DFT results

At the r²SCAN level, a Zn atom (neighbours O at 2.04, 2.05, 2.05, 2.07 and 2.23 Å; nearest metal In at 3.20 Å) in amorphous In-Ga-Zn oxide (In:Ga:Zn = 5:1:3) (defect-free, quenched sample 2) (remark: not checked against measurements; a learned potential made the glass) shows a Zn 1s binding energy shift without final-state effects, relative to the Zn average in the defect-free film of -0.31 eV.